Within r2SCAN+D3(BJ), C17H22B10 (space group P-1) (remark: doubtful: the cell isn't fully relaxed) is found to have a hole eff. mass (directional harmonic avg.) of 5.446 m_e.
ZrPt2Se6 (space group C2/m) was studied in rev-vdW-DF2 (remark: doubtful: the gap is so narrow that the bands may be inverted), where its hole eff. mass (directional harmonic avg.) equals 0.528 m_e.
cubic SrSnO3 (space group Pm-3m) (+1.5% biaxial strain in the (111) plane) was studied in BLYP+D3(BJ) (remark: doubtful: the gap is so narrow that the bands may be inverted), where its hole eff. mass (directional harmonic avg.) equals 1.183 m_e.
Pb3SeSI2 (space group Cm) was studied in DFT (r2SCAN), where its hole eff. mass (directional harmonic avg.) equals 0.465 m_e.
LaAlTiO5 (space group C2/c) was studied in DFT (r2SCAN) (remark: doubtful), where its hole eff. mass (directional harmonic avg.) equals 3.542 m_e.
SiSn (space group I-4) (+1.6% biaxial strain in the (001) plane) was studied in DFT-LDA, where its hole eff. mass (directional harmonic avg.) equals 0.072 m_e.
Within r2SCAN+SOC, Ca2TeF2 (space group P-3m1) (-0.5% biaxial strain in the (11-20) plane) (remark: doubtful) is found to have a hole eff. mass (directional harmonic avg.) of 0.588 m_e.
Bi7O5F11 (space group C2) was studied in DFT (PBEsol) (remark: doubtful), where its hole eff. mass (directional harmonic avg.) equals 5.057 m_e.
Within DFT-LDA, C12H12N2Te2 (space group P-1) (at 8 GPa) is found to have a hole eff. mass (directional harmonic avg.) of 0.695 m_e.
RbNiO6I (space group P312) (at 1.5 GPa) was studied in DFT (PBEsol) (remark: doubtful), where its hole eff. mass (directional harmonic avg.) equals 4.010 m_e.
C3H3BrN2Se3 (space group P21/m) was studied in r2SCAN+rVV10, where its hole eff. mass (directional harmonic avg.) equals 2.067 m_e.
BaAl2Ti2O8 (space group P-3) was studied in DFT (PBEsol), where its hole eff. mass (directional harmonic avg.) equals 3.963 m_e, its Voigt–Reuss–Hill shear modulus equals 27.87 GPa, its VRH-averaged elastic modulus E equals 74.61 GPa, its elastic constant C11 equals 129.4 GPa and its elastic constant C12 equals 64.70 GPa.
Within optB86b-vdW, ordered In0.875Ga0.125Se0.625S0.375 (space group P3m1) is found to have a hole eff. mass (directional harmonic avg.) of 0.240 m_e.
ordered CaI1.5Br0.5 (space group P-3m1) was studied in optB88-vdW, where its hole eff. mass (directional harmonic avg.) equals 0.659 m_e.
CAsF5N2OSe2 (space group P21/c) was studied in HSE06+D3 (remark: doubtful), where its hole eff. mass (directional harmonic avg.) equals 8.318 m_e.
Within DFT-LDA, CsSrBi (space group P4/nmm) (at 1 GPa) is found to have a hole eff. mass (directional harmonic avg.) of 0.701 m_e.